Simulation summary

| Compound | Method | Remark | Hole barrier [eV] |
|---|---|---|---|
| GaN–Zr₀.₆Si₀.₄O₂ interface | r2SCAN with hybrid band edges | a learned potential made the glass | 1.496 |